First-principles data

Formula & Space group & System & Theory & Remark & Work function Φ [eV] \\
\hline
AlGeTe3 & - & sheet & r2SCAN meta-GGA & - & 5.27 \\
HfTi2C2N(110) slab & I4mm, no. 107 & 8.8 Å film & optB88-vdW & - & 3.97 \\
Ni2CuIn2(10-10) slab & P-3m1, no. 164 & 14.3 Å film & DFT-LDA & - & 4.63 \\
Sr2Zn6Ga3 & - & (10-10)-oriented film, about 13 Å thick (on the ordered crystal's own axes), with In for the outermost Ga & HSE06 hybrid DFT & - & 3.52 \\
VCo2Ga3 & P4/mmm & (110) surface, 7.9 Å film & r2SCAN meta-GGA & - & 4.63 \\
YAuSi(001) slab & Pnma, no. 62 & 3.9 Å film & HSE06 hybrid DFT & - & 2.65 \\
VMoSi(10-10) slab & P-62m, no. 189 & 11.5 Å film & DFT (PBEsol) & - & 4.66 \\
VZnGa2(100) slab & I-4m2, no. 119 & 3.6 Å film & DFT (PBEsol) & doubtful: the cells may be in different spin or electronic states, so their differences needn't come from the stated change & 4.31 \\